Simulation summary

Crystal & Space group & Case & Theory & Remark & Result \\
\hline
orthorhombic SnGeO4 & Cmmm & - & HSE & - & calculated VBM–CBM gap 2.88 eV \\
orthorhombic HZO & Pmmn & +1.6% equibiaxial strain in (001) & MACE-MPA-0 (machine-learned potential) & - & elastic strain energy 9.640 meV/atom; mean in-plane stress σ∥ (positive = tensile) 8.201 GPa \\
rhombohedral Sn2PbSi & R3m & using the Sn2GeSi cell parameters & GGA-PBEsol & doubtful & electronic DOS in a window of about ±0.2 eV centered on the Fermi energy 0.094 states/eV per atom \\
rhombohedral Ta4C3 & R3m & - & MACE-MPA-0 (machine-learned potential) & - & heat of formation -0.62 eV per atom \\
KBaI3 & P4/mbm & - & r²SCAN & - & electron effective mass m* 0.40 m_e \\
rhombohedral ScGaMgO4 & R3m & +4.5% equibiaxial strain in (10-10) & PET-MAD-S 1.6 (machine-learned potential) & - & elastic strain energy 34.48 meV/atom; mean in-plane stress σ∥ (positive = tensile) 10.56 GPa \\
orthorhombic InGaSe2 & I222 & - & GGA-PBE & doubtful: it includes the strain energy of another functional's geometry & heat of formation -0.44 eV per atom \\
orthorhombic Cr2PBr2I & Pmm2 & under +1.5% shear between [100] and [001] & LDA & - & electronic DOS in a window of about ±0.2 eV centered on the Fermi energy 0.309 states/eV per atom; spin polarisation in the vicinity of the Fermi level 99.99 %; max. atomic spin moment ms 3.587 Bohr magnetons \\
orthorhombic Mo5B6 & Cmmm & +3% equibiaxial strain in (010) & r²SCAN & - & mean atomic volume 10.2 Å³/atom \\
V2RhCoGe2 & Pmn21 & - & r²SCAN & - & electronic DOS in a window of about ±0.4 eV centered on the Fermi energy 0.796 states/eV per atom \\
W3MoO12 & P4 & - & GGA-PBEsol & - & lattice parameter a 5.239 Å; c-axis lattice parameter 7.882 Å; calculated density 6.443 g cm⁻³; average nearest-neighbor distance 1.827 Å; minimum distance from Mo to its nearest neighbors 1.734 Å; longest Mo–neighbour distance in the first coordination sphere 1.893 Å \\
orthorhombic hafnium germanate & Cmmm & +3% equibiaxial strain in (001) & SevenNet-l3i5 (machine-learned potential) & - & elastic strain energy 20.59 meV/atom; mean in-plane stress σ∥ (positive = tensile) 9.273 GPa \\